Computed values

| formula | system | theory | remark | result |
|---|---|---|---|---|
| cubic aluminum phosphide | Ta_Al, charge state +2, free-carrier scattering neglected | PBEsol (partly with r2SCAN force constants) + T-matrix and Boltzmann transport | the same calculation in r2SCAN missed its lab check on dopants that give free carriers; the defect's scattering is probably a little low; from a small supercell, whose images affect the defect strongly | defect density required to reduce the lattice thermal conductivity by 10% at 300 K 1.2e+18 cm^-3; defect density required to reduce the lattice thermal conductivity by 50% at 300 K 3.4e+19 cm^-3 |
| initially clean Si(111)-(2×2) adatom–rest-atom surface after adsorption of 7.8 Cl atoms per nm² | reaction HCl(g) → Cl(surface) + 1/2 H2(g), 1.53 nm² supercell | HSE06//r2SCAN+rVV10 | r2SCAN+rVV10 missed its lab check on metals; a rebuilt layer, which a real surface needn't reach | mean ΔE_rxn from zero up to this coverage -1.56 eV |
| gas-phase ligand-exchange reaction Si(CH2CH3)(CH3)3 + Zn(C2H5)2 → Si(CH2CH3)2(CH3)2 + Zn(C2H5)(CH3) | - | PW6B95-D3(BJ)//ωB97X-D3(BJ) | not checked against measurements | enthalpy of the singlet transition state relative to the separated reactants at 298 K 194.9 kJ/mol |
| perovskite-type BaTiO3/BaSnO3 superlattice with (110) interfaces | 2 and 2 cation planes in turn, stress-free, space group Pma2, pseudocubic axes a ≤ b | DFT (PBEsol) | the same calculation in PBEsol on the r2SCAN+rVV10 structure missed its lab check | optical dielectric constant along the a axis 5.37; ε∞ (E ∥ b) 5.37; cc component of the high-frequency dielectric tensor ε∞ 5.05 |
| S/CoSi2(110) (Co–Si-terminated surface) | sulfur coverage of 1.2 nm⁻², most stable position | rev-vdW-DF2 | - | maximal displacement magnitude among host atoms 0.14 Å; host deformation energy 0.17 eV |
| amorphous W64B20N16 with one W atom replaced by La | unweighted average over sites | r2SCAN meta-GGA | not checked against measurements; a learned potential made the glass | E_sub (vs. bulk La and bulk W) 1.71 eV |
| cubic diamond (carbon) | C-vacancy-assisted migration of C-site In, path: the lowest for long-range travel, charge -2 | r2SCAN meta-GGA | depends on the cell's size; this method missed its lab check | activation volume for migration (positive when the barrier increases with pressure) 6.2 Å3; rate of change of the diffusion barrier with equibiaxial tensile strain in the (001) plane, lowest value over orientations -522 meV/%; highest slope of migration energy vs. tensile biaxial strain in the (001) plane among hop orientations 102 meV/%; min. dE_m/dε over orientations (uniaxial stress ∥ [110], tensile ε > 0) -257 meV/%; (∂Em/∂ε)_max over orientations, uniaxial stress along [110], tension positive 290 meV/% |
| M-phase (P21/c) HfO2 (001) film with 2 layers of metal ions and vacuum on both sides | 2 H2O(ads) per side per cell, cell area 26 Å² | HSE06 on r2SCAN+rVV10 geometries | the same calculation in r2SCAN+rVV10 missed its lab check; the bare film is only metastable | average adsorption energy E_ads per H2O molecule, referenced to the clean slab (negative if favourable) -1.499 eV |